Calculated properties

According to HSE06 ΔSCF on r²SCAN geometries, an O atom (neighbours In at 2.08 Å (which has 5 O), In at 2.09 Å (5 O), In at 2.11 Å (4 O); 2.45 Å from the defect) at interstitial H (charge -1; as H on metal; nearest metals In at 1.8 Å, In at 2.2 Å, Zn at 2.4 Å, In at 2.5 Å and In at 3.1 Å) in a-In–Ga–Zn–O with cation ratio In:Ga:Zn = 4:2:3 (remark: not checked against measurements; a learned potential made the glass; usually not the lowest form at this charge; without the cell's charged background, about 0.2 eV higher per unit of positive charge) has a core-level O 1s binding-energy shift (relative to its element's mean in the defect-free film) of -0.58 eV.
At the HSE06 ΔSCF on r²SCAN+rVV10 geometries level, an O atom (in Cl2HMoO2; bonded to H and Mo; donating an H bond to O) of the adsorbed product of the step O-MoOCl3* + H2O → O-MoOCl2(OH)* + HCl (earlier: MoOCl4 binds at O-H and loses Cl as HCl) on α-cristobalite SiO2(101) with 4.9 single silanols per nm² (coverage 0.61 per nm²) (remark: not checked against measurements; the product may have lower forms) shows a core-level O 1s binding-energy shift (relative to O bonded to Mo in gaseous MoOCl4) of -1.70 eV.
According to HSE06 ΔSCF on r²SCAN geometries, an O atom (neighbours Ga at 1.82 Å (which has 4 O), In at 2.09 Å (4 O), In at 2.13 Å (3 O); 3.35 Å from the defect) at an O vacancy holding one H (charge -1; as H on metal; the missing O was bonded to 1 In, 1 Ga and 1 Zn; nearest metals In at 2.0 Å, Zn at 2.0 Å, Ga at 2.0 Å, Ga at 3.0 Å and Zn at 3.7 Å) in low-density a-InGaZnO4 (ρ = 4.75 g/cm³) (remark: not checked against measurements; a learned potential made the glass; it may ionize in a larger cell; metals trap two of the electrons, and in HSE06 such forms are almost never as stable as charge +1; without the cell's charged background, about 0.2 eV higher per unit of positive charge) has a core-level O 1s binding-energy shift (relative to its element's mean in the defect-free film) of -0.67 eV.
At the LAK ΔSCF on r²SCAN geometries level, an O atom (neighbours Zn at 1.90 Å (which has 3 O), Ga at 1.93 Å (5 O), In at 2.16 Å (4 O); 2.15 Å from the defect) at an O vacancy (charge +2; the missing O was bonded to 1 In and 3 Zn; nearest metals In at 1.6 Å, Zn at 2.5 Å, Zn at 2.5 Å, Zn at 2.7 Å and Ga at 3.0 Å) in a-In–Ga–Zn–O with cation ratio In:Ga:Zn = 1:1:4 (remark: not checked against measurements; a learned potential made the glass; without the cell's charged background, about 0.2 eV higher per unit of positive charge) shows a core-level O 1s binding-energy shift (relative to its element's mean in the defect-free film) of 0.36 eV.
At the HSE06 ΔSCF on r²SCAN geometries level, an O atom (neighbours Zn at 2.04 Å (which has 4 O), Zn at 2.07 Å (4 O), In at 2.15 Å (5 O), In at 2.21 Å (6 O); 2.74 Å from the defect) at an O vacancy (charge 0; the missing O was bonded to 2 In and 2 Zn; nearest metals Zn at 1.6 Å, In at 2.0 Å, Zn at 2.1 Å, In at 2.3 Å and Zn at 3.4 Å) in amorphous ternary oxide containing indium and zinc in a mole ratio of 1 to 1 (remark: not checked against measurements; a learned potential made the glass; it may ionize in a larger cell) shows a core-level O 1s binding-energy shift (relative to its element's mean in the defect-free film) of -0.18 eV.
At the PBEsol ΔSCF on HSE06 geometries level, an O atom (bonded to 4 Zr at 2.18 to 2.27 Å; 2.0 Å into the amorphous ZrO2 from the interface) in a stack of a-ZrO2 on a-SiO2 (remark: atoms' shifts narrowly missed their lab check; one small model of the interface) shows a core-level O 1s binding-energy shift (relative to the mean line inside the amorphous ZrO2) of 0.46 eV, an initial-state part of the O 1s shift (relative to the mean line inside the amorphous ZrO2) of 0.42 eV and a final-state (screening) part of the O 1s shift (relative to the mean line inside the amorphous ZrO2) of 0.04 eV.
At the HSE06 ΔSCF on r²SCAN+rVV10 geometries level, an O atom (in CO2; bonded to C, and to Al of the surface) of reacted CO2 (turned into CHO3 (with OH from the slab, on Al)) on OH-terminated amorphous Al2O3 (7.2 OH nm⁻²) (coverage 0.90 per nm²) (remark: not checked against measurements; one small patch, and a learned potential made the glass; the surface is metastable, as it has a lower form; other products may be lower) shows a core-level O 1s binding-energy shift (relative to O bonded to C in gaseous CO2) of -3.72 eV.
At the PBEsol ΔSCF on r²SCAN geometries level, the vacancy–magnesium complex (V_Zn–Mg_Zn) in wurtzite zinc monoxide (P63mc) (charge -2, atom: O with 1 Mg at 1.88 Å and 2 Zn at 1.88 Å, 1.9 Å from the defect) (remark: such values missed their lab check) shows a core-level O 1s binding-energy shift (relative to the perfect crystal) of -1.92 eV.
At the PBEsol ΔSCF on r²SCAN geometries level, the hydrogen–vacancy complex (H_i–V_La) in hexagonal lanthanum sesquioxide (P-3m1) (charge -2, atom: O with 1 H at 0.97 Å and 3 La at 2.52 to 2.55 Å, 1.0 Å from the defect) (remark: such values missed their lab check) shows a core-level O 1s binding-energy shift (relative to the same site in the perfect crystal) of 1.66 eV and a core-level O 1s binding-energy shift (relative to the mean over O's sites in the perfect crystal) of 1.79 eV.
At the PBEsol ΔSCF on r²SCAN geometries level, a carbon interstitial defect in monoclinic hafnium(IV) oxide (charge +2, atom: O with 1 C at 1.32 Å and 3 Hf at 2.25 to 2.49 Å, 1.3 Å from the defect) (remark: such values missed their lab check) shows a core-level O 1s binding-energy shift (relative to the same site in the perfect crystal) of 3.43 eV and a core-level O 1s binding-energy shift (relative to the mean over O's sites in the perfect crystal) of 3.20 eV.
At the PBEsol ΔSCF on r²SCAN geometries level, an O atom (bonded to 2 Hf at 1.97 to 2.01 Å and 1 Ti at 2.04 Å; 2.0 Å into the amorphous HfO2 from the electrode's outer plane) in a stack of amorphous HfO2 and amorphous SiO2 between TiN(001) electrodes with 1.7 more O per nm² (remark: atoms' shifts narrowly missed their lab check; one small model of the interface; the shift's zero is unsure by a few tenths of an eV) shows a core-level O 1s binding-energy shift (relative to the mean line 3 to 5.5 Å from the metal in the amorphous HfO2) of -0.47 eV, an initial-state part of the O 1s shift (relative to the mean line 3 to 5.5 Å from the metal in the amorphous HfO2) of -0.22 eV and a final-state (screening) part of the O 1s shift (relative to the mean line 3 to 5.5 Å from the metal in the amorphous HfO2) of -0.25 eV.
At the r²SCAN ΔSCF level, an O atom (neighbours Ga at 1.97 Å (which has 6 O), In at 2.10 Å (6 O), In at 2.11 Å (6 O), In at 2.40 Å (5 O)) in a-In–Ga–Zn–O with cation ratio In:Ga:Zn = 5:1:3 (defect-free, quenched sample 4) (remark: not checked against measurements; a learned potential made the glass) shows a core-level O 1s binding-energy shift (relative to its element's mean in the defect-free film) of -0.21 eV.
According to LAK ΔSCF on r²SCAN geometries, an O atom (of a hydroxyl; neighbours In at 2.14 Å (which has 6 O), In at 2.17 Å (6 O); H at 0.976 Å; 0.98 Å from the defect) at interstitial H (charge -1; as a hydroxyl; nearest metals In at 2.5 Å, In at 2.8 Å, In at 2.8 Å, In at 3.1 Å and In at 3.4 Å) in amorphous ternary oxide containing indium and zinc in a mole ratio of 2 to 1 (remark: a learned potential made the glass; metals trap two of the electrons, and in HSE06 such forms are almost never as stable as charge +1; includes a lasting rearrangement of the glass; without the cell's charged background, about 0.2 eV higher per unit of positive charge) has a core-level O 1s binding-energy shift (relative to its element's mean in the defect-free film) of 0.85 eV.
According to r²SCAN ΔSCF on r²SCAN+rVV10 geometries, an O atom (bonded to C, and to Si of the surface; O-C 1.36 Å, O-surface Si 1.71 Å) of intact adsorbed Mo(CO)6 on bare NiSi (010) substrate (Pnma axes, b < a, c) (coverage 0.89 per nm²) (remark: not checked against measurements; the thin slab distorts; the surface is metastable, as it has a lower form; at best metastable, as a reacted form is lower; a bond of the surface opens) has a core-level O 1s binding-energy shift (relative to O bonded to C in gaseous hexacarbonylmolybdenum, after adding the adsorbate-free surface's work function) of -3.66 eV, an initial-state part of the O 1s shift (relative to O bonded to C in gaseous hexacarbonylmolybdenum, after adding the adsorbate-free surface's work function) of -1.20 eV and a final-state (screening) part of the O 1s shift (relative to O bonded to C in gaseous hexacarbonylmolybdenum, after adding the adsorbate-free surface's work function) of -2.46 eV.
At the r²SCAN ΔSCF on HSE06 geometries level, an O atom (bonded to 1 Si at 1.62 Å and 1 Al at 1.75 Å with an angle of 125°; 0.9 Å into the amorphous SiO2 from the interface at the metal face (0001) of Al0.25Ga0.75N) in a stack of Al0.25Ga0.75N capped with SiO2 on its polar surfaces (remark: atoms' shifts narrowly missed their lab check; one small model of the interface) shows a core-level O 1s binding-energy shift (relative to the mean line inside the amorphous SiO2) of -1.09 eV.
At the PBEsol ΔSCF on r²SCAN+rVV10 geometries level, an O atom (bonded to 2 Si of the surface) of reacted MeSO3H (split into CH4O2S (with no bond to the surface) and O (on Si)) on silicon (100) surface (2×1) whose dimers each carry one hydrogen atom and one OH group, with all the groups on the same side of the row (coverage 0.85 per nm²) (remark: not checked against measurements; other products may be lower) shows a core-level O 1s binding-energy shift (relative to O bonded to S in gaseous MeSO3H) of -2.76 eV.